Calculated properties

At the r2SCAN+rVV10 level, the (10-17) surface of Ge2TeSe (R-3m) (remark: perhaps lowered by a distortion) shows a surface energy per unit area of 0.36 J/m2. At the r2SCAN+rVV10 level, HgCd3Se4(211) surface (P-43m, no. 215) shows a surface energy per unit area of 0.50 J/m2. At the r²SCAN level, HgZn15Si8O32(010) surface (P1, no. 1) shows a surface energy per unit area of 0.93 J/m2. According to r2SCAN+rVV10, the (10-11) surface of Sc4AsTe3 (P63/mmc) has a surface energy per unit area of 0.98 J/m2.